Formula  Space group  Case  Method  Remark  Result  observed
Sn<sub>2</sub>SeS  Pmn2<sub>1</sub>  temperature: 600, bands: hse06, carriers: holes, doping: 19  strained cells' stresses (r2SCAN+rVV10)  -  AMSET input longitudinal modulus 59 GPa  -
BaSb<sub>2</sub>O<sub>6</sub>  P-31m  -  Boltzmann equation in the hybrid HSE06  -  off-diagonal fraction κ<sub>OD</sub>/κ<sub>L</sub> at 300 K from phonon Boltzmann transport at the HSE06 level 2.28 %; lattice thermal conductivity anisotropy ratio κ<sub>max</sub>/κ<sub>min</sub> at 300 K (BTE, HSE06) 2.82; κ<sub>L</sub> along the lowest-κ direction at 300 K (HSE06, BTE) 3.85 W/(m K); mean relative phonon linewidth at 300 K (BTE, HSE06) 0.90 %; directionally averaged HSE06 κ<sub>L</sub> at 300 K 8.53 W/(m K)  -
m-ZrO<sub>2</sub>  -  -  HSE06  without LO-TO splitting  highest-frequency Γ mode without LO–TO splitting 758 cm-1  highest zone-centre phonon = 757 cm⁻¹ (monoclinic, highest Raman-active mode, Raman spectroscopy)
Gd<sub>2</sub>SiO<sub>5</sub>  P2<sub>1</sub>/c  -  r2SCAN  without LO-TO splitting  highest-frequency Γ mode without LO–TO splitting 1028 cm-1  -